First-principles data

We ran DFT-LDA on CNV$_2$ (No. 123) ((110) plane strained biaxially by -0.8%) and found that its density of states within about 0.2 eV of the Fermi level is 0.602 states/eV per atom, its mean Fermi velocity is 4.873 10⁵ m/s, its energy relative to the unstrained cell is 2.616 meV/atom and its mean in-plane stress, positive in tension is -6.926 GPa.
We ran GGA-PBE on CrO$_3$V (No. 146) and found that its density of states within about 0.2 eV of the Fermi level is 0.722 states/eV per atom, its spin polarisation near the Fermi level is 24.40 % and its largest spin moment on one atom is 2.165 μB.
We ran WC on NaCl-type mercuric sulfide and found that its density of states within about 0.2 eV of the Fermi level is 0.468 states/eV per atom and its mean Fermi velocity is 5.517 10⁵ m/s.
When Ni2Al5 (I4/mmm) (+2.4% uniaxial strain along [110], other dimensions held) is calculated with r2SCAN+rVV10, the density of states within about 0.2 eV of the Fermi level is 0.302 states/eV per atom.
When GeSiTi (No. 15) (+1.5% [100] uniaxial strain, lateral dimensions fixed) is calculated with GGA-PBE, the density of states within about 0.2 eV of the Fermi level is 0.367 states/eV per atom, the energy relative to the unstrained cell is 2.479 meV/atom and the uniaxial stress, positive in tension is 3.679 GPa.
When MoPdTe$_4$ (No. 10) is calculated with rSCAN, the density of states within about 0.2 eV of the Fermi level is 0.695 states/eV per atom.
When CPbSiSn (No. 160) (+0.75% shear, axes [1-100] and [0001]) is calculated with r2SCAN+rVV10, the density of states within about 0.2 eV of the Fermi level is 0.338 states/eV per atom, the mean Fermi velocity is 8.542 10⁵ m/s, the energy relative to the unstrained cell is -0.033 meV/atom and the shear stress is -0.055 GPa.
We ran PBE+D3(BJ) on CGeSiSn (No. 160) ((0001) biaxial strain, ε$_∥$ = -3%, ε$_⊥$ = 0) and found that its density of states within about 0.2 eV of the Fermi level is 0.074 states/eV per atom.
We ran GGA-PBEsol on LaNiO$_4$Sc (No. 107) (under an applied pressure of 4 GPa) and found that its density of states within about 0.2 eV of the Fermi level is 0.258 states/eV per atom, its spin polarisation near the Fermi level is -60.29 % and its largest spin moment on one atom is 0.281 μB.
When a nanosheet of PtS$_2$Se$_2$W is calculated with GGA-PBE, the density of states within about 0.2 eV of the Fermi level is 0.495 states/eV per atom.
We ran GGA-PBEsol on AlGa$_2$N$_4$Sb (No. 111) and found that its density of states within about 0.2 eV of the Fermi level is 0.277 states/eV per atom.
Experiment gives Ru (cph, P63/mmc) at ambient pressure a melting point of 2310 °C. We ran GGA-PBEsol on Ru (ruthenium metal) (under an applied pressure of 8 GPa) and found that its density of states within about 0.2 eV of the Fermi level is 0.740 states/eV per atom, its mean Fermi velocity is 7.204 10⁵ m/s and its melting point is 2968 K.
When CdGeIn$_2$O$_6$ (No. 187) (under an applied pressure of 5 GPa) is calculated with GGA-PBEsol, the density of states within about 0.2 eV of the Fermi level is 0.087 states/eV per atom.
When fluorite-type lutetium dihydride ((111) plane strained biaxially by -1%) is calculated with GGA-PBE, the density of states within about 0.2 eV of the Fermi level is 0.189 states/eV per atom, the mean Fermi velocity is 7.261 10⁵ m/s, the energy relative to the unstrained cell is 1.441 meV/atom and the mean in-plane stress, positive in tension is -2.305 GPa.
We ran GGA-PBEsol on LiNiAl2 (Fm-3m) (on the lattice of LiIrAl2) and found that its density of states within about 0.2 eV of the Fermi level is 0.262 states/eV per atom, its mean Fermi velocity is 9.149 10⁵ m/s and its largest spin moment on one atom is 0.000 μB.
Experimentally, PdFe (CuAuI type, P4/mmm) has an ordered moment of 2.85 μB (for Fe). When PdFe (Pm-3m) is calculated with GGA-PBEsol (remark: not the ground state), the density of states within about 0.2 eV of the Fermi level is 1.468 states/eV per atom, the mean Fermi velocity is 2.780 10⁵ m/s, the spin polarisation near the Fermi level is -83.26 % and the largest spin moment on one atom is 3.105 μB.
When La$_2$Sc$_2$Si$_3$ (No. 187) (under an applied pressure of 1.5 GPa) is calculated with DFT-LDA, the density of states within about 0.2 eV of the Fermi level is 1.108 states/eV per atom.
We ran GGA-PBEsol on CoNi$_3$Pd$_2$ (No. 5) (-3% [001] uniaxial strain, lateral dimensions fixed) and found that its density of states within about 0.2 eV of the Fermi level is 1.355 states/eV per atom, its spin polarisation near the Fermi level is -76.85 %, its largest spin moment on one atom is 1.883 μB, its energy relative to the unstrained cell is 11.20 meV/atom and its uniaxial stress, positive in tension is -10.15 GPa.
We ran GGA-PBEsol on AgIn$_3$ (No. 65) and found that its density of states within about 0.2 eV of the Fermi level is 0.388 states/eV per atom and its mean Fermi velocity is 11.51 10⁵ m/s.
We ran GGA-PBE on Hf$_3$SnZr$_4$ (No. 25) (+4.5% [001] uniaxial strain, lateral dimensions fixed) and found that its density of states within about 0.2 eV of the Fermi level is 1.015 states/eV per atom, its energy relative to the unstrained cell is 20.47 meV/atom and its uniaxial stress, positive in tension is 6.080 GPa.
Measurements on Fe3Pt (ordered fcc, Pm-3m) at ambient pressure find an ordered moment of 2.7 μB (for Fe). When L12 Fe$_3$Pt (under an applied pressure of 6 GPa) is calculated with GGA-PBE, the density of states within about 0.2 eV of the Fermi level is 1.078 states/eV per atom, the spin polarisation near the Fermi level is -53.03 % and the largest spin moment on one atom is 2.653 μB.
We ran WC on VCrB7C (Pm) (+1.5% biaxial strain in the (001) plane) and found that its density of states within about 0.2 eV of the Fermi level is 0.142 states/eV per atom, its energy relative to the unstrained cell is 6.694 meV/atom and its mean in-plane stress, positive in tension is 8.979 GPa.
When C$_2$TaZr (No. 25) ((010) plane strained biaxially by +0.5%) is calculated with GGA-PBE, the density of states within about 0.2 eV of the Fermi level is 0.677 states/eV per atom, the mean Fermi velocity is 3.126 10⁵ m/s, the energy relative to the unstrained cell is 1.038 meV/atom and the mean in-plane stress, positive in tension is 2.685 GPa.
When ClSbTa (No. 156) (under an applied pressure of 8 GPa) is calculated with GGA-PBEsol, the density of states within about 0.2 eV of the Fermi level is 0.429 states/eV per atom and the mean Fermi velocity is 5.558 10⁵ m/s.
As measured, Ta (Im-3m) has a shear modulus of 69 GPa (0 K), a Young's modulus of 190 GPa, a C11 of 267 GPa (bcc, single crystal, 298 K) and a C12 of 156 GPa (single crystal, 298 K). We ran GGA-PBEsol on Ta (Im-3m) and found that its density of states within about 0.2 eV of the Fermi level is 1.299 states/eV per atom, its mean Fermi velocity is 6.151 10⁵ m/s, its shear modulus (Hill average) is 70.47 GPa, its Young's modulus (Hill average) is 189.8 GPa, its elastic constant C11 is 281.9 GPa and its elastic constant C12 is 168.2 GPa.
When Al$_3$In$_2$N$_3$Sb$_2$ (No. 8) is calculated with GGA-PBEsol, the density of states within about 0.2 eV of the Fermi level is 0.257 states/eV per atom.
When AuAg7InBi (Pm) is calculated with PBEsol+D3(BJ), the density of states within about 0.2 eV of the Fermi level is 0.287 states/eV per atom.
We ran GGA-PBEsol on Ni2Cu3Al3 (P-6m2) (on the lattice of Pt2Cu3Al3) and found that its density of states within about 0.2 eV of the Fermi level is 0.527 states/eV per atom.
When ScTiAl2O6 (I-42m) (at 5 GPa) is calculated with DFT-LDA, the density of states within about 0.2 eV of the Fermi level is 0.208 states/eV per atom, the spin polarisation near the Fermi level is 77.86 % and the largest spin moment on one atom is 0.711 μB.
When CHf$_3$N$_3$Ti (No. 99) ((110) plane strained biaxially by -2%) is calculated with MS2, the density of states within about 0.2 eV of the Fermi level is 0.297 states/eV per atom.
We ran DFT-LDA on GeBiSbTe4 (R3m) (remark: doubtful) and found that its density of states within about 0.2 eV of the Fermi level is 0.206 states/eV per atom.
We ran DFT-LDA on Ge$_5$Sn (No. 119) (uniaxially strained by -0.75% along [001]) and found that its density of states within about 0.2 eV of the Fermi level is 0.045 states/eV per atom, its energy relative to the unstrained cell is 0.334 meV/atom and its uniaxial stress, positive in tension is -0.577 GPa.